Computed values

ZnSc2Se4 [Fd-3m]; HSE06 with spin-orbit coupling; excess of the least direct gap over the band gap by HSE06 with spin-orbit coupling 0.00 eV; narrowing of HSE06's band gap by spin-orbit coupling 0.16 eV
Cu₂MgTe₂ [P3̄m1, No. 164]; HSE06 with spin-orbit coupling; excess of the least direct gap over the band gap by HSE06 with spin-orbit coupling 0.90 eV; narrowing of HSE06's band gap by spin-orbit coupling 0.27 eV
LiLaLuBiO₆ [P2₁, No. 4]; HSE06 with spin-orbit coupling; excess of the least direct gap over the band gap by HSE06 with spin-orbit coupling 0.04 eV; narrowing of HSE06's band gap by spin-orbit coupling -0.02 eV
chalcopyrite silver aluminum telluride; HSE06 with spin-orbit coupling; excess of the least direct gap over the band gap by HSE06 with spin-orbit coupling 0.00 eV; narrowing of HSE06's band gap by spin-orbit coupling 0.20 eV
zinc-blende GeSi; HSE06 with spin-orbit coupling; excess of the least direct gap over the band gap by HSE06 with spin-orbit coupling 1.54 eV; narrowing of HSE06's band gap by spin-orbit coupling 0.06 eV
Ag₃SbSe₄ [I4̄2m, No. 121]; HSE06 with spin-orbit coupling; excess of the least direct gap over the band gap by HSE06 with spin-orbit coupling 0.00 eV; narrowing of HSE06's band gap by spin-orbit coupling 0.09 eV
AgCd₂GaTe₄ [I4̄2m, No. 121]; HSE06 with spin-orbit coupling; excess of the least direct gap over the band gap by HSE06 with spin-orbit coupling 0.00 eV; narrowing of HSE06's band gap by spin-orbit coupling 0.25 eV
CsKNaBP₂ [P4/nmm, No. 129]; HSE06 with spin-orbit coupling; excess of the least direct gap over the band gap by HSE06 with spin-orbit coupling 0.06 eV; narrowing of HSE06's band gap by spin-orbit coupling 0.02 eV